[r²SCAN+U] BiZn23Fe3O30 in #8: V/N = 12 Å^3/atom
[r²SCAN+U] Mo4TcO14 in #166: V/N = 15 Å^3/atom